Relaxed structures from a DFT study of Si2H6 adsorbed on Ru/Si-terminated CsCl-type RuSi(110) precovered with 2.1 tmm per nm²

They can include metastable forms and reference structures, such as a clean host or a free molecule. Learned potentials proposed many of the starting structures, and made any amorphous part.

A slab (C8H18Ru32Si34), relaxed in rev-vdW-DF2 with the first 32 atoms held:
92
Lattice="10.1525 0 0 -3.3842 9.5719 0 0 0 22.5" pbc="T T F"
Ru 0.846 1.196 6
Si 3.384 1.196 6
Ru 5.922 1.196 6
Si 8.46 1.196 6
Si 0 3.59 6
Ru 2.538 3.59 6
Si 5.076 3.59 6
Ru 7.614 3.59 6
Ru -0.846 5.982 6
Si 1.692 5.982 6
Ru 4.23 5.982 6
Si 6.768 5.982 6
Si -1.692 8.375 6
Ru 0.846 8.375 6
Si 3.384 8.375 6
Ru 5.922 8.375 6
Si 0 0 8.072
Ru 2.538 0 8.072
Si 5.076 0 8.072
Ru 7.614 0 8.072
Ru -0.846 2.393 8.072
Si 1.692 2.393 8.072
Ru 4.23 2.393 8.072
Si 6.768 2.393 8.072
Si -1.692 4.786 8.072
Ru 0.846 4.786 8.072
Si 3.384 4.786 8.072
Ru 5.922 4.786 8.072
Ru -2.538 7.179 8.072
Si 0 7.179 8.072
Ru 2.538 7.179 8.072
Si 5.076 7.179 8.072
Ru 0.87 1.171 10.142
Si 3.395 1.211 10.13
Ru 5.907 1.185 10.087
Ru 2.533 3.571 10.088
Ru 7.661 3.576 10.086
Si 6.741 5.944 10.136
Ru -0.865 5.994 10.141
Ru 4.202 6.021 10.087
Si -1.701 8.363 10.141
Ru 0.814 8.389 10.142
Ru 5.94 8.361 10.141
Si 8.445 1.238 10.225
Si 0.008 3.606 10.205
Si 5.08 3.593 10.16
Si 1.736 5.982 10.225
Si 3.397 8.388 10.205
Si 10.147 0.008 12.126
Ru 5.907 4.763 12.081
Si 0.01 7.177 12.126
Si 5.164 0.004 12.154
Ru 7.649 0.073 12.22
Ru 4.193 2.339 12.218
Ru -0.799 2.414 12.226
Si 1.667 2.476 12.154
Si -1.679 4.752 12.211
Ru 0.904 4.843 12.221
Ru 2.542 7.23 12.226
Si 5.042 7.18 12.211
Ru 7.587 7.139 12.284
Ru -0.879 9.526 12.353
Si 6.691 2.463 12.695
Si 3.476 4.737 12.692
H 4.278 2.462 13.94
H 7.411 6.885 13.949
Si 3.325 1.115 14.268
Si -1.722 8.334 14.261
C 7.892 0.24 14.439
C 0.981 5.13 14.442
C -0.703 2.217 14.524
C 2.327 7.255 14.523
C 8.16 1.655 14.572
C 6.972 2.542 14.611
C 3.458 5.026 14.609
C 2.226 5.851 14.573
H 0.145 1.568 14.755
H 0.094 5.681 14.771
H 1.433 7.838 14.756
H 5.322 9.158 14.769
H -0.622 3.237 14.894
H 1.036 4.126 14.87
H 3.263 7.671 14.892
H 3.542 9.533 14.867
H 7.193 3.562 14.952
H 4.346 5.573 14.951
H 4.323 0.48 15.198
H 2.394 1.846 15.196
H 6.134 2.11 15.172
H 3.33 4.09 15.167
H -0.787 7.629 15.201
H -2.699 8.977 15.202

A slab (C8H18Ru32Si34), relaxed in rev-vdW-DF2 with the first 32 atoms held:
92
Lattice="10.1525 0 0 -3.3842 9.5719 0 0 0 22.5" pbc="T T F"
Ru 0.846 1.196 6
Si 3.384 1.196 6
Ru 5.922 1.196 6
Si 8.46 1.196 6
Si 0 3.59 6
Ru 2.538 3.59 6
Si 5.076 3.59 6
Ru 7.614 3.59 6
Ru -0.846 5.982 6
Si 1.692 5.982 6
Ru 4.23 5.982 6
Si 6.768 5.982 6
Si -1.692 8.375 6
Ru 0.846 8.375 6
Si 3.384 8.375 6
Ru 5.922 8.375 6
Si 0 0 8.072
Ru 2.538 0 8.072
Si 5.076 0 8.072
Ru 7.614 0 8.072
Ru -0.846 2.393 8.072
Si 1.692 2.393 8.072
Ru 4.23 2.393 8.072
Si 6.768 2.393 8.072
Si -1.692 4.786 8.072
Ru 0.846 4.786 8.072
Si 3.384 4.786 8.072
Ru 5.922 4.786 8.072
Ru -2.538 7.179 8.072
Si 0 7.179 8.072
Ru 2.538 7.179 8.072
Si 5.076 7.179 8.072
Ru 4.199 6.005 10.02
Ru 0.903 1.156 10.12
Si 3.399 1.21 10.136
Ru 5.887 1.235 10.134
Ru 2.545 3.55 10.055
Ru -0.896 6.001 10.138
Si -1.701 8.357 10.137
Ru 0.843 8.377 10.124
Ru 5.962 8.382 10.054
Si 8.461 1.186 10.193
Si 0.009 3.59 10.194
Si 5.05 3.637 10.184
Ru 7.657 3.558 10.223
Si 1.732 5.95 10.191
Si 6.713 5.991 10.184
Si 3.427 8.348 10.19
Si 1.686 2.452 12.131
Ru 0.889 4.795 12.108
Ru 5.811 4.864 12.114
Si 0.066 7.163 12.141
Si 1.731 9.516 12.144
Ru 4.231 9.529 12.107
Si 6.709 9.558 12.131
Ru -0.708 2.292 12.215
Ru 4.139 2.424 12.225
Ru 2.545 7.173 12.215
Ru 7.551 7.257 12.227
Ru -0.77 9.519 12.336
Si 6.701 2.381 12.359
Si -1.708 4.859 12.354
Si 3.372 4.763 12.826
Si 5.093 7.197 12.824
H 4.418 2.47 13.922
H 7.601 6.979 13.923
Si 3.421 1.134 14.255
C 7.099 2.436 14.27
C 8.491 2.977 14.286
C 8.571 4.468 14.263
Si -1.618 8.361 14.255
C -0.544 2.166 14.497
H -0.608 4.837 14.628
C 2.366 7.297 14.562
H 7.044 1.405 14.66
H 9.465 1.129 14.808
H 0.399 2.619 14.809
H 6.396 3.067 14.839
C 3.402 5.033 14.788
C 3.502 6.499 14.795
H 1.393 6.859 14.792
C 4.847 7.089 14.786
H 2.447 8.36 14.794
H 7.77 4.943 14.854
H 4.434 0.497 15.165
H 2.491 1.83 15.206
H 2.451 4.657 15.192
H -0.68 7.612 15.159
H 4.878 8.115 15.182
H -2.579 9.008 15.211
H 4.254 4.529 15.261
H 5.61 6.461 15.263

A slab (C8H18Ru32Si34), relaxed in rev-vdW-DF2 with the first 32 atoms held:
92
Lattice="10.1525 0 0 -3.3842 9.5719 0 0 0 22.5" pbc="T T F"
Ru 0.846 1.196 6
Si 3.384 1.196 6
Ru 5.922 1.196 6
Si 8.46 1.196 6
Si 0 3.59 6
Ru 2.538 3.59 6
Si 5.076 3.59 6
Ru 7.614 3.59 6
Ru -0.846 5.982 6
Si 1.692 5.982 6
Ru 4.23 5.982 6
Si 6.768 5.982 6
Si -1.692 8.375 6
Ru 0.846 8.375 6
Si 3.384 8.375 6
Ru 5.922 8.375 6
Si 0 0 8.072
Ru 2.538 0 8.072
Si 5.076 0 8.072
Ru 7.614 0 8.072
Ru -0.846 2.393 8.072
Si 1.692 2.393 8.072
Ru 4.23 2.393 8.072
Si 6.768 2.393 8.072
Si -1.692 4.786 8.072
Ru 0.846 4.786 8.072
Si 3.384 4.786 8.072
Ru 5.922 4.786 8.072
Ru -2.538 7.179 8.072
Si 0 7.179 8.072
Ru 2.538 7.179 8.072
Si 5.076 7.179 8.072
Ru 0.816 8.396 10.019
Ru 0.833 1.189 10.135
Ru 5.95 1.205 10.095
Si 8.447 1.176 10.147
Si 0.014 3.587 10.129
Ru 2.531 3.573 10.126
Ru 7.646 3.565 10.144
Ru -0.832 5.931 10.056
Ru 5.859 8.397 10.118
Si 3.428 1.161 10.229
Si 5.073 3.583 10.236
Ru 4.244 5.931 10.18
Si 1.659 6.007 10.166
Si 6.782 6 10.168
Si -1.641 8.357 10.175
Si 3.313 8.368 10.187
Si 6.767 2.362 12.118
Ru -2.485 7.217 12.079
Ru 2.377 7.226 12.104
Si 5.131 7.183 12.149
Ru 2.554 0.003 12.223
Si 1.778 2.358 12.158
Ru 0.766 4.74 12.21
Si -1.704 4.881 12.159
Si -3.314 9.553 12.163
Ru 9.32 2.307 12.344
Ru 4.287 2.428 12.251
Ru 6.035 4.783 12.257
Ru 4.192 9.532 12.288
Si 3.273 4.871 12.424
Si -0.042 7.112 12.808
Si 5.084 0.007 12.904
H 0.987 4.816 13.917
H 4.195 9.243 13.96
Si 8.527 1.12 14.268
Si 0.029 3.465 14.257
C 3.694 5.2 14.302
C 4.67 2.91 14.367
C 4.928 4.354 14.372
C 6.22 4.884 14.529
H 3.879 6.259 14.538
C 2.386 0.019 14.574
H 2.498 1.076 14.817
H 5.53 2.352 14.752
H 6.335 5.934 14.809
C -0.07 7.29 14.783
C 0.097 8.74 14.834
H -1.99 9.188 14.79
C 1.47 9.256 14.846
H 3.755 2.649 14.917
H 7.022 4.22 14.856
H 2.899 4.812 14.959
H 1.068 2.825 15.138
H -1.053 6.934 15.121
H 9.482 0.392 15.17
H 7.567 1.759 15.23
H -0.876 4.162 15.232
H 2.205 8.524 15.204
H 0.745 6.728 15.254
H 4.962 0.631 15.387

A slab (C8H18Ru32Si34), relaxed in rev-vdW-DF2 with the first 32 atoms held:
92
Lattice="10.1525 0 0 -3.3842 9.5719 0 0 0 27.5" pbc="T T F"
Ru 0.846 1.196 6
Si 3.384 1.196 6
Ru 5.922 1.196 6
Si 8.46 1.196 6
Si 0 3.59 6
Ru 2.538 3.59 6
Si 5.076 3.59 6
Ru 7.614 3.59 6
Ru -0.846 5.982 6
Si 1.692 5.982 6
Ru 4.23 5.982 6
Si 6.768 5.982 6
Si -1.692 8.375 6
Ru 0.846 8.375 6
Si 3.384 8.375 6
Ru 5.922 8.375 6
Si 0 0 8.072
Ru 2.538 0 8.072
Si 5.076 0 8.072
Ru 7.614 0 8.072
Ru -0.846 2.393 8.072
Si 1.692 2.393 8.072
Ru 4.23 2.393 8.072
Si 6.768 2.393 8.072
Si -1.692 4.786 8.072
Ru 0.846 4.786 8.072
Si 3.384 4.786 8.072
Ru 5.922 4.786 8.072
Ru -2.538 7.179 8.072
Si 0 7.179 8.072
Ru 2.538 7.179 8.072
Si 5.076 7.179 8.072
Ru 0.878 1.182 10.084
Ru 5.887 1.205 10.082
Ru 2.567 3.571 10.1
Ru 7.591 3.615 10.083
Ru -0.873 6.004 10.101
Ru 4.253 5.957 10.099
Ru 5.942 8.345 10.083
Ru 0.815 8.388 10.099
Si 3.386 1.199 10.211
Si 8.463 1.201 10.164
Si 0.005 3.597 10.163
Si 5.093 3.581 10.232
Si 1.694 5.986 10.173
Si 6.77 5.985 10.211
Si -1.705 8.388 10.232
Si 3.384 8.375 10.162
Ru -0.83 2.416 12.081
Ru 0.852 4.795 12.118
Ru 2.541 7.182 12.118
Ru 4.22 9.56 12.081
Si 5.079 0.005 12.23
Si 1.699 2.398 12.229
Ru 4.235 2.407 12.215
Si -1.69 4.794 12.229
Si 3.348 4.817 12.203
Ru 5.915 4.785 12.215
Ru -2.528 7.189 12.215
Si 0.041 7.156 12.203
Si 5.079 7.182 12.23
Ru -0.842 9.565 12.215
Si 10.075 0.063 12.533
Si 6.855 2.343 12.535
C 10.073 0.062 14.512
C 6.847 2.339 14.513
C 4.359 2.556 14.469
C 5.64 3.189 14.539
C 5.807 4.609 14.462
C -2.43 7.36 14.469
C -2.26 8.778 14.54
C -0.977 9.408 14.462
H 3.507 3.168 14.785
H 4.943 5.204 14.781
H -1.567 6.762 14.783
H -0.127 8.794 14.781
H 2.433 0.856 14.851
H 0.07 1.072 14.913
H 6.699 1.328 14.912
H 4.337 1.534 14.85
H 7.747 2.815 14.919
H 6.759 4.972 14.854
H 6.769 6.999 14.859
H 5.786 9.16 14.914
H 6.01 0.683 17.374
H 3.587 0.772 17.367
H 5.031 4.196 17.436
Si 4.809 1.091 18.166
Si 4.894 3.377 18.677
H 4.776 0.284 19.422
H 3.645 3.788 19.385
H 6.059 3.662 19.567

A slab (C8H18Ru32Si34), relaxed in rev-vdW-DF2 with the first 32 atoms held:
92
Lattice="10.1525 0 0 -3.3842 9.5719 0 0 0 27.5" pbc="T T F"
Ru 0.846 1.196 6
Si 3.384 1.196 6
Ru 5.922 1.196 6
Si 8.46 1.196 6
Si 0 3.59 6
Ru 2.538 3.59 6
Si 5.076 3.59 6
Ru 7.614 3.59 6
Ru -0.846 5.982 6
Si 1.692 5.982 6
Ru 4.23 5.982 6
Si 6.768 5.982 6
Si -1.692 8.375 6
Ru 0.846 8.375 6
Si 3.384 8.375 6
Ru 5.922 8.375 6
Si 0 0 8.072
Ru 2.538 0 8.072
Si 5.076 0 8.072
Ru 7.614 0 8.072
Ru -0.846 2.393 8.072
Si 1.692 2.393 8.072
Ru 4.23 2.393 8.072
Si 6.768 2.393 8.072
Si -1.692 4.786 8.072
Ru 0.846 4.786 8.072
Si 3.384 4.786 8.072
Ru 5.922 4.786 8.072
Ru -2.538 7.179 8.072
Si 0 7.179 8.072
Ru 2.538 7.179 8.072
Si 5.076 7.179 8.072
Ru 0.82 1.219 10.1
Ru 5.947 1.171 10.1
Ru 2.506 3.604 10.1
Ru 7.633 3.559 10.079
Ru -0.813 5.97 10.085
Ru 4.197 5.989 10.079
Ru 0.874 8.359 10.099
Ru 5.899 8.403 10.086
Si 3.384 1.196 10.174
Si 8.459 1.197 10.217
Si -0.016 3.604 10.233
Si 5.075 3.588 10.163
Si 1.692 5.98 10.213
Si 6.768 5.982 10.167
Si -1.689 8.38 10.164
Si 3.403 8.367 10.231
Ru 2.54 0.002 12.12
Ru 4.231 2.394 12.118
Ru 5.911 4.769 12.085
Ru -2.526 7.197 12.085
Si 0 0.007 12.231
Si 5.038 0.031 12.201
Ru 7.606 0.005 12.222
Ru -0.832 2.411 12.217
Si 1.735 2.367 12.203
Si 6.776 2.402 12.236
Ru 0.853 4.78 12.22
Si 3.389 4.795 12.235
Si 0.005 7.179 12.23
Ru 2.55 7.197 12.211
Si 5.157 7.117 12.55
Si 8.376 4.846 12.557
C -0.694 2.591 14.463
C -0.518 4.012 14.549
C 0.761 4.637 14.484
C 8.426 4.863 14.53
C 5.164 7.165 14.524
C 2.679 7.39 14.45
C 3.963 8.025 14.544
C 4.128 9.439 14.489
H 6.648 0.468 14.79
H 0.169 1.991 14.775
H 1.616 4.021 14.781
H 1.828 8.007 14.762
H 8.469 0.233 14.862
H 8.508 2.238 14.866
H 0.791 5.66 14.861
H -1.572 5.877 14.918
H 2.658 6.379 14.858
H 6.073 7.643 14.908
H 7.535 4.39 14.961
H 5.011 6.167 14.954
H 2.868 3.148 17.144
H 2.593 5.542 17.403
H -0.692 3.886 17.563
Si 2.438 4.223 18.09
Si 0.213 3.901 18.752
H 3.341 4.202 19.279
H 0.072 2.6 19.472
H -0.218 5 19.666

A slab (C8H12Ru32Si32), relaxed in rev-vdW-DF2 with the first 32 atoms held:
84
Lattice="10.1525 0 0 -3.3842 9.5719 0 0 0 22.5" pbc="T T F"
Ru 0.846 1.196 6
Si 3.384 1.196 6
Ru 5.922 1.196 6
Si 8.46 1.196 6
Si 0 3.59 6
Ru 2.538 3.59 6
Si 5.076 3.59 6
Ru 7.614 3.59 6
Ru -0.846 5.982 6
Si 1.692 5.982 6
Ru 4.23 5.982 6
Si 6.768 5.982 6
Si -1.692 8.375 6
Ru 0.846 8.375 6
Si 3.384 8.375 6
Ru 5.922 8.375 6
Si 0 0 8.072
Ru 2.538 0 8.072
Si 5.076 0 8.072
Ru 7.614 0 8.072
Ru -0.846 2.393 8.072
Si 1.692 2.393 8.072
Ru 4.23 2.393 8.072
Si 6.768 2.393 8.072
Si -1.692 4.786 8.072
Ru 0.846 4.786 8.072
Si 3.384 4.786 8.072
Ru 5.922 4.786 8.072
Ru -2.538 7.179 8.072
Si 0 7.179 8.072
Ru 2.538 7.179 8.072
Si 5.076 7.179 8.072
Ru 0.815 1.211 10.099
Ru 5.943 1.167 10.082
Ru 2.503 3.599 10.082
Ru 7.648 3.578 10.081
Ru -0.817 5.966 10.099
Ru 4.208 6.01 10.082
Ru 0.87 8.351 10.099
Ru 5.897 8.397 10.099
Si 3.381 1.192 10.161
Si 8.443 1.206 10.231
Si -0.002 3.588 10.213
Si 5.075 3.588 10.165
Si 1.707 5.969 10.231
Si 6.77 5.985 10.162
Si -1.693 8.374 10.174
Si 3.383 8.373 10.213
Ru 4.215 2.372 12.081
Ru 5.935 4.803 12.081
Ru 7.613 7.177 12.117
Ru -0.847 9.57 12.117
Ru 7.624 0 12.215
Si 1.688 2.394 12.231
Ru 9.302 2.376 12.215
Ru 0.843 4.795 12.215
Si 8.46 4.779 12.232
Si -0.042 7.206 12.198
Ru 2.524 7.169 12.215
Si 5.07 7.176 12.232
Si -3.345 9.541 12.198
Si 1.694 9.568 12.231
Si 6.683 2.449 12.544
Si 3.465 4.724 12.544
C 7.732 0.156 14.468
C 7.9 1.574 14.541
C 9.182 2.205 14.466
C 6.695 2.429 14.517
C 3.443 4.729 14.517
C 0.955 4.951 14.468
C 2.236 5.581 14.541
C 2.405 7 14.466
H -0.12 1.588 14.778
H 0.104 5.566 14.779
H 1.541 7.597 14.778
H 5.211 9.13 14.78
H 5.794 1.95 14.919
H -0.947 3.223 14.858
H 6.844 3.434 14.928
H 3.292 3.72 14.919
H 0.931 3.931 14.854
H 4.341 5.205 14.928
H 3.357 7.361 14.857
H 3.393 9.366 14.853
